First-principles data

Ti₃GaN₂ in P6₃/mmc, #194 | phonons alone in r2SCAN, at 300 K | electron mean free path λ at 300 K (r2SCAN, with any SOC correction): 2.8 nm | phonon-limited electrical resistivity at 300 K (r2SCAN, including any spin-orbit correction): 76.56 micro-ohm cm
ScCa₂O₃ in Immm, #71 | phonons alone in r2SCAN, at 300 K | electron mean free path λ at 300 K (r2SCAN, with any SOC correction): 6.9 nm | phonon-limited electrical resistivity at 300 K: 23.78 micro-ohm cm
Nb₇B₄C₄ in Immm, #71 | phonons alone in r2SCAN, at 300 K | electron mean free path λ at 300 K (r2SCAN, with any SOC correction): 9.6 nm | phonon-limited electrical resistivity at 300 K: 27.78 micro-ohm cm
D022 Ni₃Ta in I4/mmm, #139 | the Boltzmann equation for a metal (on r2SCAN's electron-phonon coupling, with PBEsol's spin-orbit correction) | electron mean free path λ at 300 K (r2SCAN, with any SOC correction): 14.3 nm | phonon-limited electrical resistivity at 300 K: 9.87 micro-ohm cm | r2SCAN resistivity of a square wire of width 8 nm at 300 K, including any spin-orbit correction: 19.8 micro-ohm cm | r2SCAN Drude scattering time τ of electrons at 300 K, including any SOC correction: 26.8 fs | resistivity along the most resistive direction divided by that along the least resistive (r²SCAN, any spin-orbit correction included): 1.33 | ρ_ph(300 K) along the best-conducting direction (r2SCAN, SOC-corrected where applicable): 9.05 micro-ohm cm